Rb2Zn2As2Br (I4/mmm, no. 139) / DFT-PBEsol / ρ(300 K) for 8 nm × 8 nm wire: 34.2 μΩ-cm
LaTe3 (lanthanum tritelluride) (Cmcm, no. 63) / DFT-PBEsol / ρ(300 K) for 8 nm × 8 nm wire: 38.2 μΩ-cm
MgPd5Te2 (I4/mmm, no. 139) / DFT-PBEsol / ρ(300 K) for 8 nm × 8 nm wire: 48.9 μΩ-cm
ScZr3Ru4 (Im-3m) / DFT-PBEsol / ρ(300 K) for 8 nm × 8 nm wire: 22.2 μΩ-cm
CoNi2Si6 (Immm, no. 71) / DFT-PBEsol / ρ(300 K) for 8 nm × 8 nm wire: 23.4 μΩ-cm
TiMo2C3 (P6_3/mmc, no. 194) / DFT-PBEsol / ρ(300 K) for 8 nm × 8 nm wire: 42.9 μΩ-cm
NaCl-type scandium monoselenide / DFT-PBEsol / ρ(300 K) for 8 nm × 8 nm wire: 47.5 μΩ-cm
CsCl-type ruthenium monosilicide / DFT-PBEsol / ρ(300 K) for 8 nm × 8 nm wire: 23.3 μΩ-cm
Nb5Ni2B5 (Cmcm) / DFT-PBEsol / ρ(300 K) for 8 nm × 8 nm wire: 26.1 μΩ-cm
CuPdTe2 (P-3m1, no. 164) / DFT-PBEsol / ρ(300 K) for 8 nm × 8 nm wire: 26.9 μΩ-cm
Na4Pd2O (P4/nmm, no. 129) / DFT-PBEsol / ρ(300 K) for 8 nm × 8 nm wire: 19.9 μΩ-cm
ScPtZn (Cmcm, no. 63) / DFT-PBEsol / ρ(300 K) for 8 nm × 8 nm wire: 18.5 μΩ-cm
CaNiCuP2 (I-4m2, no. 119) / DFT-PBEsol / ρ(300 K) for 8 nm × 8 nm wire: 30.6 μΩ-cm
KHg2 (Imma, no. 74) / DFT-PBEsol / ρ(300 K) for 8 nm × 8 nm wire: 58.2 μΩ-cm
LuHf3Be4Ge3Si (P-6m2, no. 187) / DFT-PBEsol / ρ(300 K) for 8 nm × 8 nm wire: 35.5 μΩ-cm
Ti5Cd2C3 (R-3m, no. 166) / DFT-PBEsol / ρ(300 K) for 8 nm × 8 nm wire: 20.4 μΩ-cm
Ti2AlN (P6_3/mmc, no. 194) / DFT-PBEsol / ρ(300 K) for 8 nm × 8 nm wire: 30.1 μΩ-cm
B2 YRh / DFT-PBEsol / ρ(300 K) for 8 nm × 8 nm wire: 20.5 μΩ-cm
ordered NiGe0.25Si0.75 (Pm, no. 6) / DFT-PBEsol / ρ(300 K) for 8 nm × 8 nm wire: 17.3 μΩ-cm
Rh4Pd6CdSi5 (Pm, no. 6) / DFT-PBEsol / ρ(300 K) for 8 nm × 8 nm wire: 50.1 μΩ-cm
Pd2AgHg (I4/mmm) / DFT-PBEsol / ρ(300 K) for 8 nm × 8 nm wire: 15.8 μΩ-cm
RbAg3Au2 (P6/mmm) / DFT-PBEsol / ρ(300 K) for 8 nm × 8 nm wire: 15.0 μΩ-cm
LiZn3 (R32, no. 155) / DFT-PBEsol / ρ(300 K) for 8 nm × 8 nm wire: 18.2 μΩ-cm
CoNi3Si8 (C2/m, no. 12) / DFT-PBEsol / ρ(300 K) for 8 nm × 8 nm wire: 38.1 μΩ-cm